r²SCAN run on LaMgGe (P4/nmm, tetragonal), (103) face finished: work function Φ = 2.72 eV
r2SCAN+rVV10 run on Tl5Cu4Sc10Se4S16 (P2/m, monoclinic), (001) face finished: work function Φ = 4.85 eV